Simulation summary

[HSE06] InCu2BS4 (I-4): total magnetic moment per atom = 0.00 μ_B/atom
[r²SCAN] Ba5GeTa36O96 (C2): total magnetic moment per atom = 0.00 μ_B/atom
[r²SCAN] GdZrNi2As2 (P63/mmc) (remark: the magnetic order is undecided): total magnetic moment per atom = 0.00 μ_B/atom
[r²SCAN] AlGa2Rh5 (Pbam): total magnetic moment per atom = 0.00 μ_B/atom
[r²SCAN] AuScW2O8 (P2/c): total magnetic moment per atom = 0.00 μ_B/atom
[r2SCAN+rVV10] ZrTl2I6 (R-3): total magnetic moment per atom = 0.00 μ_B/atom
[r2SCAN+U] Mo3Zn2K2O12 (P21/c): total magnetic moment per atom = 0.00 μ_B/atom
[r²SCAN] CuIrO4 (Cmmm): total magnetic moment per atom = 0.00 μ_B/atom